Q: What does transition-state theory on ωB97M-V//r2SCAN+rVV10 give for the reaction O-[C4H12NSi]* + Ru(dmpd)2 → O-Ru(dmpd)* + [C4H12NSi]dmpd (Ru(dmpd)2 = bis(2,4-dimethylpentadienyl)ruthenium) at a full inhibitor layer of bis(dimethylamino)dimethylsilane (bound by SiMe2(NMe2)2 + H* → SiC4H12N* + C2H7N; 0.7 per nm²) on methylated amorphous SiO2 with 2.8 Si-CH3/nm² and 1.4 OH/nm² (model of SiOCH) (1.45 nm² slab cell, gas phase at 10 Pa) (remark: not checked against measurements; from a constrained structure, not a true saddle; one patch of a glass that a learned potential made; the final products' energy is unknown; the slab may have a lower form; with estimated vibrations)?
A: The log10 of the net turnover frequency in s⁻¹ at 150 °C, neglecting competing reactions is -51.6, the log10 of the net turnover frequency in s⁻¹ at 250 °C, neglecting competing reactions is -41.9 and the log10 of the net turnover frequency in s⁻¹ at 350 °C, neglecting competing reactions is -35.3.